Simulation summary

With r2SCAN+rVV10, we obtain for Fr2RbCmCl6 in Fm-3m, no. 225 a total magnetic moment of 7 μB per formula unit and a volume magnetization μ0M of 0.22 T.